DFT results

crystal  symmetry  case  measured  method  remark  result
reaction AlCl2(OH2)(g) + e⁻ → AlCl2(g) + H2O⁺(g) + 2e⁻  -  -  -  r2SCAN-D4//ωB97X-D3(BJ)  not checked against measurements  thermochemical threshold at 0 K 13.21 eV
gaseous Co(O)H2  -  name: dihydridooxocobalt  -  PBE0-D3(BJ)//ωB97X-D3(BJ)  not checked against measurements; the double hybrid and the other functionals disagree; a ground state's spin is unsure  vertical electron detachment energy of the anion 2.27 eV
ZrN  Fm-3m  -  formation enthalpy -365.5 kJ/mol (B1)  RPBE on r2SCAN geometries  -  E_f -1.54 eV/atom
gas-phase dissociation SiH2(OtBu) → SiH2 + OtBu  -  -  -  CCSD(T)//ωB97X-D3(BJ)  not checked against measurements  energy required to break the bond at T = 0 K 3.79 eV
gaseous FNO  -  name: nitrosyl fluoride  -  ωB97X-D3(BJ)  -  ZPE 0.209 eV
decomposition of adsorbed CH3NH to adsorbed CH3 and adsorbed NH on N/Ti-terminated TiN(100)  -  -  -  harmonic transition-state theory on r2SCAN+rVV10//rev-vdW-DF2  the same calculation in rev-vdW-DF2 missed its lab check on barriers  decadic logarithm of the forward rate coefficient in s⁻¹ at 200 °C -12.0; decadic logarithm of the forward rate coefficient in s⁻¹ at 300 °C -7.6; decadic logarithm of the forward rate coefficient in s⁻¹ at 400 °C -4.5; log10 of the reverse reaction rate per site in s⁻¹ at unit coverages and 300 °C -4.8
single Li atom on free-standing monolayer 1H-MoS2 with a V_MoS3 vacancy complex (one Mo and three neighbouring S, cut from the upper face)  -  -  -  r2SCAN+rVV10  this method missed its lab check  binding energy at the most stable site, relative to the free atom (positive = bound) 2.83 eV; saddle-point energy for passing through, measured from the free-atom limit -2.53 eV; most favorable site energy measured from bulk lithium -1.20 eV; transition-state energy of through-layer migration, bulk lithium as reference -0.91 eV; most favourable site energy, adatom on the perfect sheet taken as zero -0.92 eV; energy at the top of the pass-through path measured from the adatom state on the pristine monolayer -0.62 eV
non-crystalline Hf0.5Zr0.5O2 layer over a non-crystalline SiO2 underlayer  -  mean line of the regular O atoms inside the amorphous SiO2 in a stack  -  PBEsol ΔSCF on HSE06 geometries  one small model of the interface; includes this model's interface dipole  O 1s BE shift (reference: mean peak position inside the amorphous Hf0.5Zr0.5O2 film) 1.84 eV
gas-phase dissociation SnMe(OH) → Sn(OH) + CH3  -  -  -  r2SCAN-D4//ωB97X-D3(BJ)  not checked against measurements  energy required to break the bond at T = 0 K 2.27 eV
initially clean rutile TiO2(110) with 2.6 O atoms per nm² each replaced by 2 Br atoms  -  reaction O(surface) + 2 HBr(g) → 2 Br(surface) + H2O(g), simulation cell with a 1.15 nm² cross-section parallel to the surface  -  RPBE//r2SCAN+rVV10  not checked against measurements; a rebuilt layer, which a real surface needn't reach; sensitive to the slab's thickness  cumulative average reaction energy up to this coverage, starting from zero -0.12 eV; coverage-averaged reaction energy, 1.7 nm⁻² → this coverage 0.41 eV
amorphous In-Ga-Zn oxide (In:Ga:Zn = 3:1:2)  -  O atom (bonded to 2 In, 1 Ga and 2 Zn; to 2 In, 1 Ga and 1 Zn without the defect; 2.86 Å from the defect) at interstitial H (charge -1; as H on metal; nearest metals Ga at 1.6 Å, Zn at 2.1 Å, In at 3.1 Å, Zn at 3.2 Å and In at 3.3 Å)  -  HSE06 on r2SCAN geometries  such values missed their lab check; a learned potential made the glass; usually not the lowest form at this charge; includes a lasting rearrangement of the glass  ¹⁷O quadrupole coupling constant (C_Q) -3.82 MHz
α-cristobalite SiO2(101) with 4.9 single silanols per nm²  -  C atom (in C7H11HfO2; bonded to 3 H and O) of the adsorbed product of the step O-Hf(MeCp)2(OMe)* + H2O → O-Hf(MeCp)(OH)(OMe)* + MeCpH (earlier: Hf(MeCp)2Me(OMe) binds at O-H and loses Me as CH4), coverage 0.61 per nm²  -  HSE06 ΔSCF on r2SCAN+rVV10 geometries  not checked against measurements; the product may have lower forms  core-level C 1s binding-energy shift (relative to C bonded to 3 H and O in gaseous Hf(MeCp)2Me(OMe)) 0.32 eV
elementary step MoO(OH)Br2* + H* → MoOBr2* + H2O* on β-Mo2N(001) with mixed Mo/N termination  -  -  -  r2SCAN+rVV10//rev-vdW-DF2  this method puts whole depositions too far uphill  ΔE_rxn (species adsorbed separately) 1.62 eV
β-gallia  -  As substituting for O, oxygen site having 4 gallium neighbours, mean distance 2.01 Å, excess of spin-up over spin-down worth 0 μB at charge +3 and 1 μB at charge +2, charge +2 relaxed to a metastable form  -  DFT-r2SCAN  it has rearranged away from the named sites; one charge is never the lowest (negative U); from an extrapolated curve; such values missed their lab check  E_rel (q = +2, from the q = +3 geometry) 1.45 eV; electron–phonon coupling strength (Huang–Rhys factor) in charge state +2, from the geometry of charge state +3 41
one K atom on free-standing monolayer 1H-MoSe2 with two neighbouring empty Se columns  -  where it lands, in a periodic sheet of 77 atoms  -  HSE06+rVV10 on r2SCAN+rVV10 geometries  -  HOMO energy referenced to vacuum at the atom-bearing face -4.74 eV; LUMO energy referenced to vacuum at the atom-bearing face -3.89 eV
isolated neutral H–Os atom pair  -  lowest state found, classical two-body scattering using the repulsive portion of V(R), COM collision energy  -  scalar-relativistic MP2  not checked against measurements  elastic momentum-transfer cross section Qm at 100 eV 1.18 Å²; elastic momentum-transfer cross section Qm at 300 eV 0.588 Å²